First-principles data

When o-ZrO2 (Pca2₁, polar) (film orientation (111), -3% biaxial strain, lowest unconstrained path located for switching 32 formula units) is calculated with DFT-LDA (remark: not checked against measurements; the path passes a structure below both polar states), the switching barrier is 16.1 meV per formula unit.
When Ir2/Co(0001) (minimum-energy configuration found, non-reacted with the surface) is calculated with RPBE (remark: the same calculation in r2SCAN+rVV10 missed its lab check), the binding energy per atom against isolated adatoms (positive if bound) is 0.16 eV, the energy to detach one atom as an isolated adatom is 0.33 eV, the energy per atom relative to the bulk metal is 1.39 eV and the binding energy per atom against free atoms (positive if bound) is 5.14 eV.
When a surface Al atom (bonded to 6 Al, and to Cl of the adsorbate; 0.3 Å above the adsorbate-free surface's top heavy atom) beside the adsorbed product of the step HfCl4 → HfCl3* + Cl* on clean (111) surface of aluminum (surface concentration Γ = 0.91 nm⁻²) is calculated with PBEsol ΔSCF on r²SCAN+rVV10 geometries (remark: its lab check passed, but had no case like this; the product may have lower forms), the core-level Al 2p3/2 binding energy (from the Fermi level, calibrated to one measured line) is 73.04 eV and the core-level Al 2p3/2 binding-energy shift (relative to the substrate's own line) is 0.39 eV.
When the reaction O-[C4H12NSi]* + TiCl4 → O-TiCl3* + [C4H12NSi]Cl at a full inhibitor layer of bis(dimethylamino)dimethylsilane (bound by SiMe2(NMe2)2 + H* → SiC4H12N* + C2H7N; 2.1 per nm²), less one molecule per cell, on amorphous SiO2 film surface with an areal OH density of 4.1/nm² (10 Pa gas pressure, 1.45 nm² cell) is calculated with transition-state theory on rev-vdW-DF2//r²SCAN+rVV10 (remark: not checked against measurements; one patch of a glass that a learned potential made; the reference layer relaxed to a lower form; the slab has a lower form; with estimated vibrations), the log10 of the rate constant of the reaction from the adsorbed state in s⁻¹ (250 °C) is -3.0.
When an O atom (bonded to 4 In; 2.81 Å from the defect) at interstitial H (charge -1; as H on metal; nearest metals In at 1.7 Å, In at 2.2 Å, Zn at 2.3 Å, Zn at 3.4 Å and In at 3.5 Å) in amorphous In-Ga-Zn-O (In:Ga:Zn = 10:1:1) is calculated with r2SCAN meta-GGA (remark: not checked against measurements; a learned potential made the glass; usually not the lowest form at this charge; includes a lasting rearrangement of the glass; without the cell's charged background, about 0.2 eV higher per unit of positive charge; with the core hole its sign may differ), the initial-state O 1s binding-energy shift (relative to its element's mean in the defect-free film) is -0.02 eV and the initial-state O 1s binding-energy shift (relative to the same atom without the defect) is -0.17 eV.
We ran r2SCAN meta-GGA on interstitial Hf in beta-Si3N4 [P63/m] (in the lowest form on its migration path) (remark: not checked against measurements) and found that its relaxation volume (charge +2, Fermi level at the valence band top) is 5.0 Å³ and its relaxation volume (charge +2, Fermi level at the conduction band bottom) is 9.6 Å³.
When NH3/Rh(111) is calculated with detailed balance with unit sticking on r²SCAN+rVV10//rev-vdW-DF2 (remark: the same calculation in rev-vdW-DF2 missed its lab check on binding energies; the slab's lower magnetic state isn't used), the log10 of the desorption rate constant in s⁻¹ (200 °C) is 3.0, the log10 of the desorption rate constant in s⁻¹ (300 °C) is 5.1 and the log10 of the desorption rate constant in s⁻¹ (400 °C) is 6.5.
When a surface Al atom (bonded to 6 Ni and 3 Al, and to F of the adsorbate; 0.1 Å above the adsorbate-free surface's top heavy atom) beside reacted CF2 (split into CF (on Al and Ni) and F (on Al)) on NiAl(110) (clean surface) (surface concentration Γ = 1.08 nm⁻²) is calculated with r²SCAN+rVV10 (remark: other products may be lower), the shortest bond length Al-Ni is 2.41 Å, the longest bond length Al-Ni is 2.70 Å, the shortest bond length Al-Al is 2.76 Å, the longest bond length Al-Al is 3.00 Å and the bond length Al-F (to the adsorbate) is 1.90 Å.